Calculated properties

Q: What does PBEsol on r2SCAN+rVV10 geometries give for a free-standing (001) film of 6 cation layers cut from monoclinic (P21/c) ZrO2 (2×1 cell, bare, doped with 2 Al for Zr and 1 O vacancy per 54 Å² cell, dopants in the second cation layer) (remark: not checked against measurements)?
A: The solution energy (taking up corundum and giving off monoclinic ZrO2) is 0.726 eV per Al and the change on doping in the vacuum-level step (face near the dopants minus far face) is 0.47 eV.